Simulation summary

| Compound | System | Method | Remark | Result |
|---|---|---|---|---|
| P substituting for one Ni atom at a depth of 2.1 Å in Al/Ni-terminated NiAl(110) | - | rev-vdW-DF2 | - | P height above the topmost atoms of the clean surface -1.64 Å; P off-centering distance 0.58 Å; distance from the phosphorus atom to its nearest nickel neighbor 2.40 Å; distance from the phosphorus atom to its nearest aluminum neighbor 2.51 Å; atoms-in-molecules (AIM) charge of phosphorus -1.47 e; maximum displacement of the host atoms 0.55 Å |
| P in place of one Al atom 4.2 Å below the Al/Ru-terminated RuAl(110) surface | - | rev-vdW-DF2 | - | P height above the topmost atoms of the clean surface -4.23 Å; P off-centering distance 0.02 Å; distance from the phosphorus atom to its nearest ruthenium neighbor 2.47 Å; atoms-in-molecules (AIM) charge of phosphorus -0.17 e; maximum displacement of the host atoms 0.12 Å |
| P substituting for one Si atom at a depth of 4.6 Å in Si/Ti-terminated C54-TiSi2(131) | axes a < b < c | rev-vdW-DF2 | - | P height above the topmost atoms of the clean surface -4.56 Å; P off-centering distance 0.03 Å; distance from the phosphorus atom to its nearest titanium neighbor 2.50 Å; distance from the phosphorus atom to its nearest silicon neighbor 2.55 Å; atoms-in-molecules (AIM) charge of phosphorus -1.05 e; maximum displacement of the host atoms 0.07 Å |
| interstitial P in the subsurface of Al-terminated Al3Ta(110) | 1.4 P atoms/nm², most stable site 2.15 to 5 Å deep | rev-vdW-DF2 | metastable, as a structure with a displaced host atom lies over 1 eV lower | P height above the topmost atoms of the clean surface -5.15 Å; distance from the phosphorus atom to its nearest aluminum neighbor 2.25 Å; distance from the phosphorus atom to its nearest tantalum neighbor 2.25 Å; atoms-in-molecules (AIM) charge of phosphorus -2.47 e |
| P in place of one Ni atom in the top plane of the ferromagnetic Ni(111) surface | - | rev-vdW-DF2 | - | P height above the topmost atoms of the clean surface -0.11 Å; P off-centering distance 0.11 Å; distance from the phosphorus atom to its nearest nickel neighbor 2.36 Å; atoms-in-molecules (AIM) charge of phosphorus -0.30 e; change in the slab's magnetic moment -2.3 μB; maximum displacement of the host atoms 0.02 Å |
| Mo(100) with one Mo atom 1.4 Å below the surface replaced by P | - | rev-vdW-DF2 | - | P height above the topmost atoms of the clean surface -1.84 Å; P off-centering distance 0.40 Å; distance from the phosphorus atom to its nearest molybdenum neighbor 2.43 Å; atoms-in-molecules (AIM) charge of phosphorus -0.81 e; maximum displacement of the host atoms 0.56 Å |
| Cu(100) with one Cu atom 3.6 Å below the surface replaced by P | - | rev-vdW-DF2 | - | P height above the topmost atoms of the clean surface -3.57 Å; P off-centering distance 0.01 Å; distance from the phosphorus atom to its nearest copper neighbor 2.54 Å; atoms-in-molecules (AIM) charge of phosphorus -0.43 e; maximum displacement of the host atoms 0.05 Å |
| P in place of one Si atom 2.6 Å below the Si-terminated MnP-type RhSi(011) surface | axes b < a < c | rev-vdW-DF2 | - | P height above the topmost atoms of the clean surface -2.56 Å; P off-centering distance 0.03 Å; distance from the phosphorus atom to its nearest rhodium neighbor 2.31 Å; distance from the phosphorus atom to its nearest silicon neighbor 2.69 Å; atoms-in-molecules (AIM) charge of phosphorus 0.08 e; maximum displacement of the host atoms 0.08 Å |
| P in place of one Nb atom in the top plane of the Nb(110) surface | - | rev-vdW-DF2 | - | P height above the topmost atoms of the clean surface -0.25 Å; P off-centering distance 0.25 Å; distance from the phosphorus atom to its nearest niobium neighbor 2.62 Å; atoms-in-molecules (AIM) charge of phosphorus -1.20 e; maximum displacement of the host atoms 0.07 Å |
| atomic P on the Si-terminated tetragonal MoSi2(112) surface | 1.2 P atoms/nm², most stable site | rev-vdW-DF2 | - | P height above the topmost atoms of the clean surface 1.17 Å; distance from the phosphorus atom to its nearest silicon neighbor 2.20 Å; distance from the phosphorus atom to its nearest molybdenum neighbor 2.64 Å; atoms-in-molecules (AIM) charge of phosphorus -1.00 e |
| substitutional P on one Al site 5.4 Å below the Al-terminated Al3Ti(110) surface | - | rev-vdW-DF2 | - | P height above the topmost atoms of the clean surface -5.37 Å; P off-centering distance 0.02 Å; distance from the phosphorus atom to its nearest aluminum neighbor 2.67 Å; distance from the phosphorus atom to its nearest titanium neighbor 2.76 Å; atoms-in-molecules (AIM) charge of phosphorus -1.69 e; maximum displacement of the host atoms 0.10 Å |
| P substituting for one Co atom at a depth of 1.9 Å in Co/Si-terminated CoSi2(110) | - | rev-vdW-DF2 | - | P height above the topmost atoms of the clean surface -1.80 Å; P off-centering distance 0.13 Å; distance from the phosphorus atom to its nearest silicon neighbor 2.46 Å; atoms-in-molecules (AIM) charge of phosphorus -1.38 e; maximum displacement of the host atoms 0.32 Å |
| interstitial P in the Al(111) subsurface | 2.0 P atoms/nm², most stable site 2.15 to 4.3 Å deep | rev-vdW-DF2 | a host atom moved far off its site; metastable, as a structure with a displaced host atom lies lower | P height above the topmost atoms of the clean surface -3.05 Å; distance from the phosphorus atom to its nearest aluminum neighbor 2.32 Å; atoms-in-molecules (AIM) charge of phosphorus -2.38 e |